1. parallel bilayer of H-WTe2 on PtS2 midway between AbC AbA and AbC BcB stacking, stacking notation starts at the bottom, capitals mark anions, common in-plane lattice imposed on the layers: HSE06-D3(BJ) on r2SCAN+rVV10 geometries (remark: not checked against measurements; sensitive to the layer spacing, which this method didn't relax) energy relative to AbC AbA stacking 28.94 meV per unit cell